Computed values

With HSE06@PBE, we obtain for W4Se5Te3 (P3m1) (+0.75% biaxial strain in the (0001) plane) a calculated E$_{gap}$ of 0.59 eV.

Calculations on Ta2O5 (Cmmm) (+2% biaxial strain in the (100) plane, other dimensions held) with GLLB-SC yield a calculated E$_{gap}$ of 4.30 eV. In the lab, unstrained Ta2O5 (phase not stated) shows a band gap of 3.9 eV.

With LDA (VWN), we obtain for Ti$_3$Zn (Pmm2) a calculated E$_{gap}$ of 0.00 eV.

Calculations on ScGaO$_3$ (Pm$\bar{3}$m) with HSE06 yield a calculated E$_{gap}$ of 0.00 eV.